Calculated properties

Compound	System	Theory	Remark	Relative energy with respect to AbbA BaaB stacking [meV per unit cell]	Change in electrostatic potential from the bottom vacuum to the top vacuum [mV]	Sheet density of electrons donated by the lower layer to the upper layer [×10¹² cm⁻²]
bilayer of GaSe-type In2SSe (S-In-In-Se from the bottom) in AbbA CbbC stacking	atomic planes listed from the bottom, A/B/C for anions and a/b/c for cations	r2SCAN+rVV10	not checked against measurements	2.44	322.8	0.71